{"formula": "HfI4 adsorbed on amorphous SiO2 with 4.1 OH per nm²", "case": "coverage 0.69 per nm², intact", "xc": "r2SCAN+rVV10", "remark": "one small patch, and a learned potential made the glass; the surface is metastable, as it has a lower form", "length of the shortest adsorbate-to-surface Hf-O bond [Å]": 2.27, "shortest O-H···I hydrogen bond length, from surface H to acceptor I [Å]": 2.65, "largest change in d(Hf–I) from the free to the adsorbed molecule [Å]": 0.154}
{"formula": "TiN(100) (clean surface)", "case": "reaction BuCHCH2 → C6H11* + H* (by C-H scission, on the surface's metal atoms; BuCHCH2 = 1-hexene), in-plane cell area 1.16 nm²", "xc": "optB88-vdW//r2SCAN+rVV10", "remark": "r2SCAN+rVV10 missed its lab check on barriers", "apparent barrier (transition state vs. separated reactants) [eV]": 0.52}
{"formula": "loss of one I atom from adsorbed SiFI to the surface, forming SiF* and I*, on Si-terminated TiSi2 (C54) (111)", "xc": "optB88-vdW//rev-vdW-DF2", "remark": "the same calculation in rev-vdW-DF2 missed its lab check; the saddle has no imaginary mode on a rigid slab", "ETS − EIS, with the adsorbed reactant as initial state [eV]": 0.40}
{"formula": "the reaction Ru(C2H5)(CO)* → Ru(C2H5)* + CO* on Ru(10-15)", "xc": "harmonic transition-state theory on r2SCAN+rVV10//rev-vdW-DF2", "remark": "the same calculation in rev-vdW-DF2 missed its lab check on barriers", "log10 kf(200 °C) in s⁻¹": 11.8, "log10 kf(300 °C) in s⁻¹": 12.0, "log10 kf(400 °C) in s⁻¹": 12.2, "300 °C reverse rate constant per site at unit coverages, log10(k/s⁻¹)": 9.5}
{"formula": "amorphous InGaZnO4", "case": "O atom (bonded to 2 In and 2 Ga; 3.76 Å from the defect) at interstitial H (charge +1; as a hydroxyl; nearest metals Ga at 2.4 Å, Ga at 2.6 Å, In at 2.7 Å, In at 2.8 Å and In at 2.8 Å)", "xc": "LAK on r2SCAN geometries", "remark": "such values missed their lab check; a learned potential made the glass", "¹⁷O quadrupolar coupling constant C_Q [MHz]": -2.36}
{"formula": "pristine Rh(111)", "case": "surface Rh atom (bonded to 9 Rh, and to C and Co of the adsorbate; 0.1 Å above the adsorbate-free surface's top heavy atom) beside the adsorbed product of the step CoCp(CO)2 → Co(C5H5)(CO)* + CO*, coverage 1.01 × 10¹⁴ cm⁻²", "xc": "r2SCAN+rVV10", "remark": "the product may have lower forms", "smallest bonded Rh–Rh distance [Å]": 2.63, "length of the longest rhodium–rhodium bond [Å]": 2.77, "d(Rh–C_ads) [Å]": 2.11, "d(Rh–Co_ads) [Å]": 2.59}
{"formula": "amorphous Si3N4 substrate covered with NH2 at 4.3 per nm² and NH at 4.3 per nm²", "case": "etch step (*N)2SiF2 + H2O(g) → (*N)SiF2(OH) + *NH (H2O breaking the Si-N back bond; once the site has reacted with 1 HF), Si center, neighbors before reaction F (1.59 Å), F (1.60 Å), N (1.72 Å) and N (1.73 Å), scission of the 1.72 Å bond, 1.16 nm² cell", "xc": "transition-state theory on RPBE//r2SCAN+rVV10", "remark": "r2SCAN+rVV10 missed its lab check on barriers; its edge-sharing tetrahedra may be unusually reactive; one patch of a glass that a learned potential made; one site of one small amorphous model; the surface is metastable, as it has a lower form", "log10 reaction rate (s⁻¹ per free site, from gas, 1 Torr, 25 °C)": -23.1, "log10 reaction rate (s⁻¹ per free site, from gas, 1 Torr, 250 °C)": -12.4, "log10 reaction rate (s⁻¹ per free site, from gas, 1 Torr, 600 °C)": -6.5, "log10 of the elementary-step rate constant in s⁻¹ from the adsorbed state at T = 25 °C": -15.0}
{"formula": "aqueous conversion of [Mn(HO2)2(H2O)4] (octahedral, sextet, ligand bound by 2 O, protonated at O ×2) to [Mn(HO2)2(H2O)3] (trigonal bipyramidal, sextet, ligand bound by 2 O, protonated at O ×2)", "case": "balanced by liquid water; ligand, in any protonation state: peroxide", "xc": "PBE0-D3(BJ)/SMD//B3LYP-D4 with no outer waters", "remark": "not checked against measurements", "ΔG⦵ at 25 °C [kJ mol⁻¹]": -5.8}
{"formula": "InH2(NH2)(g) dissociating to InH2(g) and NH2(g)", "xc": "CCSD(T)//ωB97X-D3(BJ)", "remark": "not checked against measurements", "D_0 [eV]": 3.32}
{"formula": "wurtzite GaN with Mg on 8.33% of the cation sites and Hf on 8.33% of the cation sites", "case": "(0001) film at +2% biaxial strain, one quasi-random Ga40Mg4Hf4N48 cell", "xc": "DFT (PBEsol)", "remark": "not checked against measurements", "piezoelectric coupling coefficient kt^2 [%]": 7.1}
{"formula": "SiO2/Si0.75Ge0.25(110) stack with the Si0.75Ge0.25 coherently strained to silicon", "case": "Si atom (bonded to 1 H at 1.60 Å and 3 Si at 2.32 to 2.34 Å; bonded to the added H; 6.3 Å into the Si0.75Ge0.25 from the interface) at interstitial H (charge +1; 7.8 Å into the Si0.75Ge0.25 from the interface) in a stack", "xc": "HSE06 ΔSCF", "remark": "atoms' shifts narrowly missed their lab check; one small model of the interface; the frozen core made Si's shifts 12% too large in test molecules", "ΔEB(Si 2p) with respect to the mean EB inside the Si0.75Ge0.25 without the defect [eV]": 1.10}
{"formula": "Al", "sg": "Fm-3m, no. 225", "case": "Ti_Al–P_Al defect pair, 4.66 Å pair in a 108-site cell, parent sites 4.88 Å apart, 2 host atoms common to both first shells", "xc": "r2SCAN meta-GGA", "d_min(P-Al) [Å]": 2.58, "off-centre shift of phosphorus relative to its lattice site [Å]": 0.28}
{"formula": "bixbyite In2O3", "case": "Bi-on-In substitution (Bi_In), In site, CN = 6 (O), d_avg = 2.19 Å, M = 0 μB (q = +2), 1 μB (q = +1), metastable at q = +2", "xc": "r2SCAN meta-GGA", "remark": "the host also self-traps holes; such energies were too low in their lab check", "Eem for hole capture at q = +1 (vertical, if radiative) [eV]": 0.13}
{"formula": "H-terminated Si(110) (one H per top Si atom) with 9.6 H per nm² additionally adsorbed", "case": "1.25 nm² slab cell", "xc": "r2SCAN+rVV10", "remark": "a rebuilt layer, which a real surface needn't reach", "mean Bader charge before modification of surface Si bonded to 1 H of the added atoms [e]": 0.28, "avg. Bader partial charge, surface Si carrying 1 added H, after modification [e]": 0.97, "average backbond length to Si before the modification for surface Si bound to 1 of the added H (intact backbonds only) [Å]": 2.351, "mean d(Si–Si) of intact back bonds, post-modification, surface Si with 1 added H [Å]": 2.342}
{"formula": "two-atom system of uncharged Be and Cr in free space", "case": "spin-polarized (unrestricted), lowest state found", "xc": "scalar-relativistic r2SCAN", "S² expectation value at an internuclear distance of 2.2 Å": 12.04}
{"formula": "amorphous InGaZnO_x (In/Ga/Zn molar ratio 1/1/4)", "case": "O atom (of a hydroxyl; neighbours Zn at 2.00 Å (which has 4 O), Zn at 2.03 Å (4 O), Zn at 2.08 Å (6 O); H at 1.002 Å; 1.0 Å from the defect) at interstitial H (charge +1; as a hydroxyl; nearest metals Zn at 2.4 Å, Zn at 2.4 Å, Zn at 2.5 Å, Zn at 2.7 Å and Zn at 2.8 Å)", "xc": "HSE06 on r2SCAN geometries", "remark": "such values missed their lab check; a learned potential made the glass", "¹⁷O quadrupolar coupling constant C_Q [MHz]": -4.59, "asymmetry parameter η of the electric field gradient tensor": 0.35}